Calculated properties

At the HSE06 on r²SCAN geometries level, an In atom (neighbours O at 2.05, 2.08 and 2.10 Å; H at 2.24 Å; nearest metal In at 2.97 Å; 2.11 Å from the defect) at an O vacancy holding one H (charge 0; as H on metal; the missing O was bonded to 2 In and 2 Zn; nearest metals Zn at 1.9 Å, Zn at 2.1 Å, In at 2.1 Å, In at 2.3 Å and In at 3.7 Å) in amorphous In-Ga-Zn oxide (In:Ga:Zn = 5:1:6) (remark: not checked against measurements; a learned potential made the glass; this method's Ga and In couplings were 30 to 70% too small in two measured radicals; the isotropic part lacks core polarization; this form is never the stable one in HSE06) shows an a$_{iso}$(¹¹⁵In) of 1245 MHz, a smallest-magnitude principal value of the ¹¹⁵In hyperfine tensor of 1178 MHz, a second-strongest principal hyperfine coupling to the indium-115 nucleus of 1183 MHz and a ¹¹⁵In HFCC (largest-magnitude principal component) of 1373 MHz.

At the HSE06 on r²SCAN geometries level, an In atom (neighbours O at 2.05, 2.15, 2.17, 2.21 and 2.21 Å; nearest metal Ga at 2.96 Å; 4.2 Å from the defect) at an O vacancy (charge +1; the missing O was bonded to 2 In and 1 Ga; nearest metals In at 2.0 Å, In at 3.0 Å, Ga at 3.1 Å, Ga at 3.2 Å and Ga at 3.3 Å) in amorphous indium-gallium oxide (1:1 In:Ga) (remark: not checked against measurements; a learned potential made the glass; this method's Ga and In couplings were 30 to 70% too small in two measured radicals; the isotropic part lacks core polarization; this form is never the stable one in HSE06) shows an a$_{iso}$(¹¹⁵In) of 53.9 MHz, a smallest-magnitude principal value of the ¹¹⁵In hyperfine tensor of 52.5 MHz, a second-strongest principal hyperfine coupling to the indium-115 nucleus of 52.6 MHz and a ¹¹⁵In HFCC (largest-magnitude principal component) of 56.6 MHz.

According to LAK on r²SCAN geometries, an In atom (neighbours O at 2.10, 2.12, 2.13 and 2.14 Å; nearest metal Zn at 3.22 Å; 2.0 Å from the defect) with the most spin in its sphere at an O vacancy (charge +1; the missing O was bonded to 2 In and 2 Zn; nearest metals Zn at 1.9 Å, In at 2.0 Å, In at 2.1 Å, Zn at 2.3 Å and Zn at 3.1 Å) in amorphous indium-zinc oxide (1:1 In:Zn) (remark: not checked against measurements; a learned potential made the glass; it may ionize in a larger cell; the isotropic part lacks core polarization; this form is never the stable one in HSE06) has an a$_{iso}$(¹¹⁵In) of 1072 MHz, a smallest-magnitude principal value of the ¹¹⁵In hyperfine tensor of 1029 MHz, a second-strongest principal hyperfine coupling to the indium-115 nucleus of 1030 MHz and a ¹¹⁵In HFCC (largest-magnitude principal component) of 1155 MHz.

According to HSE06 on r²SCAN geometries, an In atom (neighbours O at 2.13, 2.13, 2.20 and 2.33 Å; nearest metal Zn at 3.07 Å; 2.05 Å from the defect) with the most spin in its sphere at an O vacancy (charge +1; the missing O was bonded to 3 In; nearest metals In at 2.1 Å, In at 2.3 Å, In at 3.0 Å, Zn at 3.4 Å and Zn at 3.4 Å) in amorphous In-Ga-Zn oxide (In:Ga:Zn = 3:1:2) (remark: not checked against measurements; a learned potential made the glass; it may ionize in a larger cell; this method's Ga and In couplings were 30 to 70% too small in two measured radicals; the isotropic part lacks core polarization; this form is never the stable one in HSE06) has an a$_{iso}$(¹¹⁵In) of 4644 MHz, a smallest-magnitude principal value of the ¹¹⁵In hyperfine tensor of 4558 MHz, a second-strongest principal hyperfine coupling to the indium-115 nucleus of 4562 MHz and a ¹¹⁵In HFCC (largest-magnitude principal component) of 4810 MHz.

At the r2SCAN meta-GGA level, an In atom (neighbours O at 2.05, 2.06, 2.12, 2.16 and 2.20 Å; nearest metal Zn at 3.10 Å; 5.12 Å from the defect) at an O vacancy (charge +1; the missing O was bonded to 1 Ga and 2 Zn; nearest metals Ga at 1.5 Å, Zn at 1.8 Å, Zn at 2.1 Å, Zn at 3.4 Å and Ga at 3.6 Å) in InGaZnO$_{4}$ (amorphous, low density, 5.24 g/cm³) (remark: not checked against measurements; a learned potential made the glass; this method's Ga and In couplings were 30 to 70% too small in two measured radicals; the isotropic part lacks core polarization; this form is never the stable one in HSE06) shows an a$_{iso}$(¹¹⁵In) of 99.0 MHz, a smallest-magnitude principal value of the ¹¹⁵In hyperfine tensor of 96.0 MHz, a second-strongest principal hyperfine coupling to the indium-115 nucleus of 97.0 MHz and a ¹¹⁵In HFCC (largest-magnitude principal component) of 104 MHz.

According to r2SCAN meta-GGA, an In atom (neighbours O at 2.07, 2.08, 2.10, 2.18, 2.29 and 2.54 Å; nearest metal Zn at 3.06 Å; 4.94 Å from the defect) at an O vacancy (charge +1; the missing O was bonded to 1 In, 1 Ga and 2 Zn; nearest metals Ga at 1.8 Å, In at 2.3 Å, Zn at 2.3 Å, Zn at 2.5 Å and Zn at 3.4 Å) in a-InGaZnO (In:Ga:Zn = 4:1:1) (remark: not checked against measurements; a learned potential made the glass; it may ionize in a larger cell; this method's Ga and In couplings were 30 to 70% too small in two measured radicals; the isotropic part lacks core polarization; this form is never the stable one in HSE06) has an a$_{iso}$(¹¹⁵In) of 162 MHz, a smallest-magnitude principal value of the ¹¹⁵In hyperfine tensor of 157 MHz, a second-strongest principal hyperfine coupling to the indium-115 nucleus of 157 MHz and a ¹¹⁵In HFCC (largest-magnitude principal component) of 171 MHz.

At the HSE06 on r²SCAN geometries level, an In atom (neighbours O at 2.08, 2.13, 2.13, 2.17, 2.34 and 2.50 Å; nearest metal Ga at 2.88 Å; 5.6 Å from the defect) at an O vacancy (charge +1; the missing O was bonded to 1 In, 1 Ga and 1 Zn; nearest metals In at 2.1 Å, Zn at 2.2 Å, Ga at 2.5 Å, Zn at 3.4 Å and Zn at 3.5 Å) in a-InGaZnO (In:Ga:Zn = 2:1:2) (remark: not checked against measurements; a learned potential made the glass; it may ionize in a larger cell; this method's Ga and In couplings were 30 to 70% too small in two measured radicals; the isotropic part lacks core polarization; this form is never the stable one in HSE06) shows an a$_{iso}$(¹¹⁵In) of 94.0 MHz, a smallest-magnitude principal value of the ¹¹⁵In hyperfine tensor of 91.0 MHz, a second-strongest principal hyperfine coupling to the indium-115 nucleus of 91.0 MHz and a ¹¹⁵In HFCC (largest-magnitude principal component) of 99.0 MHz.

At the r2SCAN meta-GGA level, an In atom (neighbours O at 2.11, 2.12, 2.15 and 2.16 Å; nearest metal Zn at 3.28 Å; 2.1 Å from the defect) with the most spin in its sphere at an O vacancy holding one H (charge 0; as H on metal; the missing O was bonded to 3 In; nearest metals In at 2.0 Å, In at 2.1 Å, In at 2.1 Å, Ga at 3.5 Å and In at 3.8 Å) in a-InGaZnO (In:Ga:Zn = 3:1:1) (remark: not checked against measurements; a learned potential made the glass; it may ionize in a larger cell; this method's Ga and In couplings were 30 to 70% too small in two measured radicals; the isotropic part lacks core polarization; this form is never the stable one in HSE06) shows an a$_{iso}$(¹¹⁵In) of 4511 MHz, a smallest-magnitude principal value of the ¹¹⁵In hyperfine tensor of 4441 MHz, a second-strongest principal hyperfine coupling to the indium-115 nucleus of 4445 MHz and a ¹¹⁵In HFCC (largest-magnitude principal component) of 4648 MHz.